Calculated properties

Within r2SCAN-L, P substituting for C (next to 3 Nb and 1 Si) in ZrNb2Si2C5 in P3m1 (1 in 20) is found to have a mean density of states in a window of roughly ±0.4 eV centred on EF of 0.262 states/eV per atom.

Within GGA-PBEsol, a (010)-oriented surface of ordered In₀.₅Ga₀.₅Sb in Pmc2₁, orthorhombic (7.7 Å film) is found to have a surface formation energy of 0.40 J/m^2.

A neutral Ru-site vacancy (8-fold site) in Ru₃CoAl₄ in P4/mmm, tetragonal (32-atom cell) was studied in optB88-vdW, where its mean density of states in a window of roughly ±0.4 eV centred on EF equals 0.660 states/eV per atom.

Within SCAN+rVV10, a neutral He interstitial in ordered NbNiGe₀.₅Si₀.₅ in P4mm, tetragonal (24-atom cell) is found to have a mean density of states in a window of roughly ±0.4 eV centred on EF of 0.607 states/eV per atom.

Within HSE, Mg5Ag6Cd in C2/m is found to have a computed bandgap of 0.00 eV.

Within GGA-PBEsol, Fe-site Al (site 2 of 2) in MnFe₆Ge in P6̄m2, hexagonal (1 in 18) (remark: doubtful) is found to have a mean density of states in a window of roughly ±0.4 eV centred on EF of 1.038 states/eV per atom, a DOS spin polarization near EF of -11.62 %, a total magnetic moment per cell of 14.38 μ_B and a largest single-site spin moment (m_max) of 2.357 μ_B.

Within r²SCAN, ordered Sn₀.₂Ge₀.₈Se₀.₄Te₀.₆ in R3m, rhombohedral is found to have a cell volume per atom of 27.1 Å³ per atom.

Within r²SCAN, Ni-site Ga in Cu3Au-type Ni₃Sn (1 in 24) is found to have a mean density of states in a window of roughly ±0.4 eV centred on EF of 0.536 states/eV per atom.